DFT results

| Crystal | Space group | Case | Method | Remark | Result |
|---|---|---|---|---|---|
| alpha-lithium iridate | - | - | BEEF-vdW | - | total magnetic moment per atom 0.00 Bohr magnetons per atom |
| Ba2Pt3AuGa4 | P-4m2 | - | r2SCAN | - | Au quadrupolar coupling magnitude 308 MHz; maximum gold nuclear quadrupole resonance (NQR) frequency 154 MHz |
| Mg4Pt2AgAu | R-3m | recoil-free γ-ray resonance absorption by gold-197 | r2SCAN | - | Au Mössbauer ΔE_Q -0.01 mm/s; zz component of the Au electric-field-gradient tensor in its principal axis system -0.116 ×10²¹ V/m²; Au quadrupolar asymmetry parameter η_Q 0.00 |
| La2FeRuAs2O2 | P-4m2 | - | r2SCAN | - | zz component of the Ru electric-field-gradient tensor in its principal axis system 2.29 ×10²¹ V/m²; Ru quadrupolar coupling magnitude 25.4 MHz; maximum ruthenium nuclear quadrupole resonance (NQR) frequency 7.63 MHz |
| Y2ScC2 | C2/m | - | r2SCAN | - | distance to the convex hull 73 meV atom⁻¹; cohesive energy of the solid 5.93 eV per atom; crystallographic density D_x 4.32 g/cm3 |
| NaSn5Br12 | C2/m | - | HSE06 | - | maximum absolute local magnetic moment on Sn (atomic-sphere integration) 0.23 μ_B; maximum absolute local magnetic moment on Br (atomic-sphere integration) 0.11 μ_B |
| Ag2AlBSe4 | I-4 | - | r2SCAN | - | rms thermal displacement of Ag atoms parallel to c at 298 K 0.172 angstrom; rms vibrational amplitude of silver in a direction perpendicular to c at 298 K 0.166 angstrom; rms thermal displacement of Al atoms parallel to c at 298 K 0.102 angstrom; rms vibrational amplitude of aluminum in a direction perpendicular to c at 298 K 0.103 angstrom; rms thermal displacement of B atoms parallel to c at 298 K 0.102 angstrom; rms vibrational amplitude of boron in a direction perpendicular to c at 298 K 0.100 angstrom |
| Sr2CaMg2 | P21/m | - | r2SCAN | - | unscreened plasma frequency 2.36 eV; RMS Fermi velocity 3.42 ×10⁵ m/s; λ × ρ_0 34.0 ×10⁻¹⁶ Ω m²; minimum plasma frequency 1.94 eV; largest principal plasma frequency 2.61 eV; product of resistivity and electron mean free path along the most favourable axis 27.1 ×10⁻¹⁶ Ω m² |
| Hf2CoIr | Fm-3m | - | r2SCAN + spin-orbit coupling | - | Hf orbital moment for magnetization along [1 1 −1] -0.006 μ_B; Hf orbital moment for magnetization along [1 −1 0] 0.006 μ_B |
| Ba2Au4In2Al | I4/mmm | - | r2SCAN | - | zz component of the Au electric-field-gradient tensor in its principal axis system -27.4 ×10²¹ V/m²; Au quadrupolar asymmetry parameter η_Q 0.25 |
| KNa3Au2As2 | Pm | recoil-free γ-ray resonance absorption by gold-197 | r2SCAN | - | Au Mössbauer ΔE_Q -5.14 mm/s; zz component of the Au electric-field-gradient tensor in its principal axis system -47.0 ×10²¹ V/m²; Au quadrupolar asymmetry parameter η_Q 0.44 |
| BaCoPdSb2 | P4/nmm | - | r2SCAN + spin-orbit coupling | - | m_L(Co) with the spin axis along [0 1 0.44] 0.108 μ_B |
| a-Al0.7Si0.3O0.37N0.86/4H-SiC interface | - | - | r2SCAN with hybrid band edges | a learned potential made the glass; this method missed its lab check | valence band offset (barrier for holes from 4H-SiC into Al0.7Si0.3O0.37N0.86) 0.596 eV |
| BaYCr2O8 | C2 | - | r2SCAN+U | - | total magnetic moment per atom 0.08 Bohr magnetons per atom |
| a-Se-Sb-S (17 at.% Sb and 10 at.% S, balance Se) | - | - | r2SCAN with HSE06's shift | - | calculated optical band gap (Tauc) 1.544 eV; index of refraction at 1550 nm 2.746 |
| ML SnSe2 contacted by AuAl2(111) | - | - | r2SCAN+rVV10 | the sheet didn't stay whole | change in vacuum level upon adsorption of the 2D material 0.737 eV |
| ZrGeTe | P4/nmm | CB electrons | HSE06 + spin-orbit coupling | - | S (900 K, doping 1e+18 cm⁻³) 2 uV/K; S (900 K, doping 1e+19 cm⁻³) 2 uV/K; S (900 K, doping 1e+20 cm⁻³) 2 uV/K |
| Au2InSb | R-3m | recoil-free γ-ray resonance absorption by gold-197 | r2SCAN | - | Au Mössbauer ΔE_Q 0.38 mm/s; zz component of the Au electric-field-gradient tensor in its principal axis system 3.62 ×10²¹ V/m²; Au quadrupolar asymmetry parameter η_Q 0.00 |
| ZnZrNb2O8 | P2 | vanadium-for-Zr substitution, in the growth that favours it most | r2SCAN with HSE06 band edges | - | ΔE_f(q = +1) with the Fermi energy at the VBM -2.06 eV; ΔE_f(q = 0) with the Fermi energy at the VBM 0.37 eV; ΔE_f(q = -1) with the Fermi energy at the VBM 3.29 eV; ΔE_f(q = -2) with the Fermi energy at the VBM 7.31 eV |
| tungsten(IV) sulfide | P-6m2 | hole-type charge carriers | r2SCAN + spin-orbit coupling | The undoped crystal's own electrons and holes change the coefficient by 10 μV/K or more up to 10¹⁸ per cm³ at 900 K, and the second set's often at heavier doping and lower temperature too. Those values hang on the gap, and on giving electrons and holes the same relaxation time. r2SCAN usually makes a gap too narrow. HSE06 gives these bands a gap of 1.59 eV | max. power factor/τ (Seebeck magnitude ≥ 100 μV/K, T = 300 K) 2.9 ×10¹⁰ W/(m K² s); max. power factor/τ (Seebeck magnitude ≥ 100 μV/K, T = 600 K) 8.7 ×10¹⁰ W/(m K² s); max. power factor/τ (Seebeck magnitude ≥ 100 μV/K, T = 900 K) 27 ×10¹⁰ W/(m K² s) |
| V2OF5 | P1 | - | r2SCAN+U | - | root mean square displacement (RMSD) of F along the crystallographic a axis at 298 K 0.104 angstrom; root mean square displacement (RMSD) of F along the crystallographic b axis at 298 K 0.105 angstrom; rms thermal displacement of F atoms parallel to c at 298 K 0.108 angstrom |
| CaRhIr2Al4 | R-3m | - | r2SCAN | - | zz component of the Ir electric-field-gradient tensor in its principal axis system 1.19 ×10²¹ V/m²; Ir quadrupolar asymmetry parameter η_Q 0.00; Ir quadrupolar coupling magnitude 23.5 MHz; maximum iridium nuclear quadrupole resonance (NQR) frequency 11.8 MHz |
| a-Nb2Si2O9/4H-SiC interface | - | - | r2SCAN with hybrid band edges | a learned potential made the glass; this method missed its lab check | valence band offset (barrier for holes from 4H-SiC into Nb2Si2O9) 2.524 eV |
| Ni2O(SO4) | C2/m | at 300 K | r2SCAN+U | - | median speed of heat-carrying phonons along the lowest-κ direction 2.0 km/s; median phonon scattering time for heat-carrying modes in the direction of poorest heat conduction 4.9 ps |
| YCo2AsN | Cmcm | - | r2SCAN + spin-orbit coupling | - | magnetic anisotropy constant K 0.20 MJ/m³; anisotropy energy E_ani 0.043 meV per magnetic atom |
| RuAuSb6 | C2/m | 197Au Mössbauer spectrum | r2SCAN+rVV10 | - | Au Mössbauer ΔE_Q -0.14 mm/s; zz component of the Au electric-field-gradient tensor in its principal axis system -1.28 ×10²¹ V/m²; Au quadrupolar asymmetry parameter η_Q 0.60 |
| Fe3Co2Ir | Cmmm | 193Ir Mössbauer spectrum | r2SCAN | - | Ir Mössbauer ΔE_Q 0.10 mm/s |
| ZnGeP2(101)/CuAlS2(101), fit 2 | - | - | HSE06 | this method missed its lab check | VBO (ZnGeP2 relative to CuAlS2) 0.79 eV; CBO (ZnGeP2 relative to CuAlS2) -0.47 eV |
| LaAuSb | P3m1 | recoil-free γ-ray resonance absorption by gold-197 | r2SCAN+rVV10 | - | Au Mössbauer ΔE_Q 0.96 mm/s; zz component of the Au electric-field-gradient tensor in its principal axis system 9.04 ×10²¹ V/m²; Au quadrupolar asymmetry parameter η_Q 0.00 |
| HfSiO4 | I41/amd | interstitial N | r2SCAN with HSE06 band edges | - | (+5/+4) CTL above the VBM 0.25 eV; (+4/+3) CTL above the VBM 0.38 eV |
| BaPdAs2 | Cmcm | electrons | r2SCAN + spin-orbit coupling | The undoped crystal's own electrons and holes change the coefficient by 10 μV/K or more up to 10²¹ per cm³ at 300 K, up to 10²¹ at 600 K and up to 10²¹ at 900 K, and the second set's often at heavier doping and lower temperature too. Those values, of which some even have their sign reversed, hang on the overlap, and on giving electrons and holes the same relaxation time. r2SCAN can close a real gap | S (600 K, doping 1e+21 cm⁻³) -5 uV/K |
| AgCd2InSe4 | I-42m | - | r2SCAN+rVV10 and r2SCAN | - | hole effective mass including the polaron correction 0.48 m0 |